Formula & System & Method & Remark & Bader charge of the Zr atom [e] & Total Bader charge of the ligands [e] & Outward displacement of the Zr atom [Å] & Length of the Zr atom's shortest bond to the surface [Å] & Number of the Zr atom's remaining bonds to the surface \\
\hline
fluorinated (-111) surface of monoclinic ZrO$_2$ with 18.0 F atoms per nm² & top Zr atom (originally bonded to 6 F; already out on the surface, 6.4 Å from its lattice site) carrying 4 I (the surface has 4 F fewer), in a rebuilt form of the surface, 1.33 nm² cell & r2SCAN+rVV10 & a state may be metastable; includes a rearrangement of the surface; the surface has many rebuilt forms, and lower ones may exist; the surface is metastable, as it has a lower form & 2.21 & -1.94 & 0.40 & 2.17 & 2 \\